{"formula": "SiH₂Cl on C₆H₆-covered C54 TiSi₂(111) (Si-terminated, initially 1.7 C₆H₆/nm²)", "case": "1.82 nm² cell", "xc": "optB88-vdW//rev-vdW-DF2", "remark": "the same calculation in rev-vdW-DF2 missed its lab check on clean surfaces; the clean surface's cell may differ in width", "change in adsorption energy from the clean surface (positive if weaker) [eV]": -0.23}
{"formula": "H* on Ir(211) in the presence of 2.2 adsorbed MeCp per nm²", "case": "1.82 nm² cell", "xc": "RPBE//rev-vdW-DF2", "remark": "the same calculation in rev-vdW-DF2 missed its lab check on clean surfaces; the clean surface's cell may differ in width", "change in adsorption energy from the clean surface (positive if weaker) [eV]": 0.38}
{"formula": "Ni(iPr-dad)2 adsorbed on Ni/Si-terminated NiSi(111) precovered with 3.9 I per nm²", "case": "1.54 nm² cell, iPr-dad: 1,4-diisopropyl-1,4-diazabutadiene", "xc": "optB88-vdW//rev-vdW-DF2", "remark": "the same calculation in rev-vdW-DF2 missed its lab check on clean surfaces; it binds differently on the clean surface", "change in adsorption energy from the clean surface (positive if weaker) [eV]": 0.49}
{"formula": "single I atom adsorbed on Rh(111) with 1.3 preadsorbed hexafluoroacetylacetonate ligands per nm²", "case": "1.57 nm² cell, hfac: hexafluoroacetylacetonate", "xc": "RPBE//rev-vdW-DF2", "remark": "the same calculation in rev-vdW-DF2 missed its lab check on clean surfaces; the clean surface's cell may differ in width", "change in adsorption energy from the clean surface (positive if weaker) [eV]": 0.01}
{"formula": "Mo((CH3)3CN)2(N(CH3)2)2 adsorbed on Mo(321) precovered with 5.4 CO per nm²", "case": "1.67 nm² cell", "xc": "RPBE//rev-vdW-DF2", "remark": "the same calculation in rev-vdW-DF2 missed its lab check on clean surfaces; an adsorbed state may be short-lived", "change in adsorption energy from the clean surface (positive if weaker) [eV]": 2.23}
{"formula": "HCOOH on Ru(0001) with 1.3 cod nm⁻² preadsorbed", "case": "1.59 nm² cell, cod: 1,5-cyclooctadiene", "xc": "RPBE//rev-vdW-DF2", "remark": "the same calculation in rev-vdW-DF2 missed its lab check on clean surfaces; the clean surface's cell may differ in width", "change in adsorption energy from the clean surface (positive if weaker) [eV]": 0.17}
{"formula": "MoO2Cl2 adsorbed on Si-terminated Mo3Si(110) precovered with 7.4 Cl per nm²", "case": "1.35 nm² cell", "xc": "rev-vdW-DF2", "remark": "this method missed its lab check on clean surfaces; the layer rearranges into a higher form than its reference, and a lower one may exist; it may split as it lands", "change in adsorption energy from the clean surface (positive if weaker) [eV]": 1.96}
{"formula": "SiH₂CH₃ adsorbed at Co/Si-terminated CoSi(100) with 1.3 nm⁻² of pre-adsorbed iPr-amd", "case": "1.56 nm² cell, iPr-amd: N,N'-diisopropylacetamidinate", "xc": "rev-vdW-DF2", "remark": "this method missed its lab check on clean surfaces; the clean surface's cell may differ in width", "change in adsorption energy from the clean surface (positive if weaker) [eV]": -0.06}
{"formula": "SiH₃SiH₂SiH₂ on Si-terminated TaSi₂(101̄2) with 7.9 preadsorbed CH₃O per nm²", "case": "1.53 nm² cell", "xc": "rev-vdW-DF2", "remark": "this method missed its lab check on clean surfaces; the surface itself rearranges; the layer rearranges into a lower form than its reference; an adsorbed state may be short-lived; the layer has a lower arrangement that the search missed; the search may have missed a lower arrangement of the layer; may include a further rebuilding of the surface", "change in adsorption energy from the clean surface (positive if weaker) [eV]": 1.51}
{"formula": "atomic H adsorbed on Al-terminated RuAl(100) precovered with 1.9 chd per nm²", "case": "1.61 nm² cell, chd: 1,3-cyclohexadiene", "xc": "rev-vdW-DF2", "remark": "this method missed its lab check on clean surfaces; the program warned about an electronic state; the clean surface's cell may differ in width", "change in adsorption energy from the clean surface (positive if weaker) [eV]": -0.05}
{"formula": "SiH₂Cl₂ on Si-terminated CoSi₂(111) with 1.3 iPr-amd nm⁻² preadsorbed", "case": "1.49 nm² cell, iPr-amd: N,N'-diisopropylacetamidinate", "xc": "RPBE//rev-vdW-DF2", "remark": "the same calculation in rev-vdW-DF2 missed its lab check on clean surfaces; the clean surface's cell may differ in width", "change in adsorption energy from the clean surface (positive if weaker) [eV]": 0.07}
{"formula": "SiH₄ adsorbed on Si-terminated tetragonal MoSi₂(112) precovered with 1.8 C₆H₆ per nm²", "case": "1.65 nm² cell", "xc": "rev-vdW-DF2", "remark": "this method missed its lab check on clean surfaces; the clean surface's cell may differ in width", "change in adsorption energy from the clean surface (positive if weaker) [eV]": -0.08}